Calculated properties

With rev-vdW-DF2, we obtain for the band of the torsion of OH bonded to Si (mixed with the C-C stretch of CH3 bonded to C; the higher in wavenumber of 2 such; one mode per cell) at the reacting site after the step O-H* + Hf(NEtMe)4 → O-Hf(NEtMe)3* + HNEtMe on a-SiO₂ terminated by OH at an areal density of 4.1 nm⁻² (1.5 nm² cell) (remark: not checked against measurements; one small patch, and a learned potential made the glass; the product may have lower forms) an infrared intensity (per cell, field normal to the surface) of 7.5 km/mol.

With GGA-PBEsol, we obtain for the band of the antisymmetric Si-O stretch of O bonded to two Si (one mode per cell) at the reacting site after the step O-H* + SiMe3(NMe2) → O-SiMe3* + HNMe2 on (OH + H)/Si(100)-(2×1) with one pair on every dimer and all pairs oriented alike along the row (1.2 nm² cell) (remark: not checked against measurements; the product may have lower forms; rough, from few k-points) an infrared intensity (per cell, summed over both in-plane directions) of 140 km/mol.

Calculations on the band of the Si-N stretch of NH2 bonded to Si (mixed with the motion of the slab's own bonds; one mode per cell) at the reacting site before the step N-MoF5* + N2H4 → N-MoF4(NHNH2)* + HF (earlier: MoF6 binds at N-H and loses F as HF; one surface proton had also moved) on β-Si₃N₄(0001) with 6.0 NH₂/nm² and 6.0 NH/nm² (1.5 nm² cell) with r²SCAN+rVV10 (remark: not checked against measurements; less sure, as it couples to atoms that were held) yield an infrared intensity (per cell, field normal to the surface) of 20 km/mol.

With GGA-PBEsol, we obtain for the band of the Ge-H stretch of GeH bonded to Ge and two Si (one mode per cell) at the reacting site before the step Si-H* + MoO2Cl2 → Si-MoO2Cl* + HCl on Si0.5Ge0.5(100)-(2×1), with one H on each dimer atom (1.2 nm² cell) (remark: not checked against measurements; one random arrangement of the alloy; rough, from few k-points) an infrared intensity (per cell, summed over both in-plane directions) of 53 km/mol.